HSE06 on r2SCAN geometries gives a Ga atom (bonded to 4 O; to 5 O without the defect; 2.45 Å from the defect) at an O vacancy (charge +2; the missing O was bonded to 3 In and 1 Ga; nearest metals In at 2.2 Å, In at 2.3 Å, In at 2.4 Å, Ga at 2.4 Å and In at 3.1 Å) in amorphous InGaZnO_x (In/Ga/Zn molar ratio 4/1/1) (remark: such values missed their lab check; a learned potential made the glass) a NQCC C_Q for Ga-71 of 10.9 MHz.

rev-vdW-DF2//r2SCAN+rVV10 gives the etch step (*Ge)2GeCl2 + Cl(g) → (*Ge)GeCl3 + *Ge• (Cl• breaking the Ge-Ge back bond; once the site has reacted with 1 Cl2) on dimer-reconstructed Ge(100)-(2×1) surface with each dimer atom capped by one Cl (simulation cell with a 1.28 nm² cross-section parallel to the surface) (remark: not checked against measurements; includes the strain of a crowded layer; without the halogen atom's spin-orbit coupling) an adsorption energy before reaction (negative if bound) of -0.47 eV.

PBEsol (partly with r2SCAN force constants) + T-matrix and Boltzmann transport predicts that chlorine at the carbon position (ClC) in 4H-silicon carbide (P63mc) (4H polytype, C(h) site, q = +3, no phonon-carrier scattering, defect concentration 1×10²⁰ cm⁻³) (remark: the same calculation in r2SCAN missed its lab check on dopants that give free carriers; the defect's scattering is probably a little low; from a small supercell, whose images affect the defect strongly) has a phonon thermal conductivity normal to the c-axis at 300 K of 221 W/m·K and a phonon thermal conductivity parallel to the c-axis at T = 300 K of 198 W/m·K.

DD-PBE0 on HSE06 geometries gives arsenic at the aluminum position (AsAl) in alpha-alumina (charge +1, spin 1/2, about C3 symmetry, nucleus: Al with 6 O at 1.82 to 1.99 Å, 2.86 Å from the atom with the most spin, mean of 3 alike) (remark: this charge is never the stable one) a ²⁷Al quadrupolar coupling constant of -2.56 MHz and a N↑ − N↓ in the atom's Voronoi cell of -0.001 electrons.

r2SCAN+rVV10 gives the reaction Mg(C5H5)2(g) + NH2* → NH(MgC5H5)* + C5H6(g) (exchange with a surface group; the two bonds swap partners) at a surface Ga atom on otherwise uncovered (10-10) surface of Al0.25Ga0.75N (H on an adjacent N, 1.29 nm² surface cell) (remark: not checked against measurements; one random arrangement of the alloy) an energy of the separated products relative to the separated reactants of -1.73 eV, a reaction energy from separated reactants to adsorbed products, before desorption of -2.35 eV and a desorption energy of the gas-phase product of 0.63 eV.

PBEsol on r2SCAN+rVV10 geometries gives an unsupported (101) nanosheet comprising 8 cationic layers of orthorhombic Pca21-ZrO2 ([001] polar axis, 1 N per 37 Å² cell replacing O on the positive side, each paired with one H⁺ added to the negative side) (remark: not checked against measurements; sensitive to the arrangement of H) a difference in vacuum energy level, positively poled face minus negatively poled face of 0.38 eV.

PBEsol + Boltzmann transport with a constant relaxation time gives hafnium diantimonide (P4/nmm) (at the r2SCAN equilibrium geometry) (remark: the same calculation in r2SCAN missed its lab check on Hall coefficients for a constant mean free path; may not be converged; so anisotropic that a polycrystal's value can lie far from the mean) an ordinary RH at 295 K (H ∥ a, low-field limit, negative if electron-like) of 0.820 ×10⁻¹⁰ m³/C, a low-field ordinary Hall coefficient RH at 295 K for B ∥ c of -0.150 ×10⁻¹⁰ m³/C and an orientation-averaged normal Hall coefficient at 295 K (low field, negative for n-type conduction) of 0.496 ×10⁻¹⁰ m³/C.

LAK on r2SCAN geometries predicts that an O atom (neighbours Ga at 1.82 Å (which has 4 O), In at 2.05 Å (5 O), In at 2.25 Å (4 O); 3.21 Å from the defect) at an O vacancy holding one H (charge -1; as H on metal; the missing O was bonded to 2 In and 1 Ga; nearest metals In at 1.9 Å, Ga at 1.9 Å, In at 2.1 Å, Zn at 3.9 Å and Zn at 3.9 Å) in amorphous InGaZnO4 of low density (5.53 g/cm³) (remark: such values missed their lab check; a learned potential made the glass; metals trap two of the electrons, and in HSE06 such forms are almost never as stable as charge +1) has a ¹⁷O quadrupolar coupling constant C_Q of 3.59 MHz and an EFG asymmetry parameter η of 0.29.

r2SCAN meta-GGA gives Ta at the coincidence interface of Ru(0001) with Si-terminated 3C-SiC(111) (substituting on the most compressed Ru site, one solute atom per 0.76 nm², matched at 4:3 surface cells, rotated by 30°, SiC strained by 1.4% and 1.4%) (remark: not checked against measurements; an idealized interface, with no sites tried inside the SiC) an E_seg vs. substitutional solute in bulk Ru (E_seg < 0: segregation favored) of 0.03 eV.

GGA-PBEsol gives polar orthorhombic (Pca2_1) Hf0.5Zr0.5O2, Ge on 6.25% of cation sites, uncompensated O vacancies on 1.56% of O sites (zero stress, single Hf15Zr15Ge2O63 SQS, single domain, axis 1 ∥ long axis, axis 3 ∥ P (fluorite reference)) (remark: not checked against measurements) a piezoelectric strain coefficient d33 of -2.8 pm/V, a piezoelectric strain coefficient d31 of -3.0 pm/V, a piezoelectric strain coefficient d32 of -2.3 pm/V, a piezoelectric strain coefficient d15 of -7.5 pm/V, a piezoelectric strain coefficient d24 of 12.1 pm/V and a d33,f piezo coefficient of a clamped thin film (c-axis direction) of -4.52 pm/V.

DFT-LDA predicts that Hf0.5Zr0.5O2 in the tetragonal P42/nmc phase with 12.5% titanium substitution on the cation sublattice (+2% biaxial strain relative to the polar phase's (001) plane, lowest-energy orientation for this phase, one Hf14Zr14Ti4O64 SQS cell) (remark: not checked against measurements; the tetragonal cell is distorted, and is tetragonal only on average) has a shortest axis of the pseudocubic unit cell of 4.960 Å, an intermediate pseudocubic lattice parameter of 5.052 Å and a max(apc, bpc, cpc) of 5.275 Å.

rev-vdW-DF2 gives the surface reaction CH3C(CH2)CH3* + O* ⟶ CH3C(CH2)CH2* + OH* on the W(110) slab (remark: this method missed its lab check) an E_act vs. separately adsorbed reactants of 1.33 eV.

r2SCAN meta-GGA predicts that an α-In2Se3-structured In2S3 single layer (at -2% biaxial strain, in a form with sixfold metals and the middle anion moved towards a lower metal, on the polar form's lattice) (remark: not checked against measurements) has a total energy referenced to the polar state of -37.87 meV per 5-atom cell.

rev-vdW-DF2//r2SCAN+rVV10 predicts that the reaction MoOCl4 → MoOCl3* + Cl* at a full inhibitor layer of pyridine (bound by pyridine → C5H4N* + ½ H2; 4.5 per nm²) on clean TiN(100) (cell footprint 1.78 nm²) (remark: not checked against measurements; a product has no bond to the surface, and might desorb; its electronic state is in doubt) has a reaction energy from the separated reactants to the adsorbed products of -2.00 eV.

HSE06 (relaxed in HSE06) predicts that Cl on O's site in amorphous In-Zn oxide (In:Zn = 1:5) (at an O site originally bonded to Zn at 1.96 Å, Zn at 1.98 Å, Zn at 2.00 Å, In at 2.23 Å, Fermi level at the conduction band minimum, against ½Cl2 and ½O2) (remark: a learned potential made the glass; not checked against measurements; one site in one model) has a defect formation energy E^f[X^q] for q = +1 of 1.47 eV.

r2SCAN+rVV10 gives a single H adatom on the Ti(0001) surface (remark: not checked against measurements) an adsorption energy relative to the free atom (negative = bound) of -3.536 eV.